Calculated properties

* Ta₄MoRuC₂N₄ (Cm): HSE06 hybrid DFT (remark: doubtful: it includes the strain energy of another functional's geometry) Ta₂MoCN₂–Ta₂RuCN₂ mixing energy (Pm endmembers as reference) 19.19 meV/atom